According to rev-vdW-DF2, Ir(cyclo[CH2CHCHCHCHCH]) adsorbed on Ir(111) has a shortest bond from adsorbate Ir to surface Ir of 2.51 Å, a longest Ir-C bond length within the adsorbate of 2.23 Å and a longest C-C bond length within the adsorbate of 1.51 Å.